Formula	Space group	System	Theory	Remark	Surface energy [J/m2]
Y3CaO2N2	P4/mmm	(001) facet	r2SCAN	-	1.1
Cu2RbSiS2F3	P-4	(102) facet	r2SCAN	may be polar	0.3
TcF4	I4/mmm	(102) facet	r2SCAN+rVV10	may be polar	0.5
Be4Cu3Co	Im-3m	(310) facet	r2SCAN	-	2.4